DFT results

Mg on Si's site next to P on C's site in 4H-SiC (P63mc) (4H polytype, charge -1, C3v symmetry) was studied in HSE06 at r2SCAN's lattice, where its ⟨d(Mg–C)⟩ over 3 C neighbors of the defect Mg equals 2.040 Å.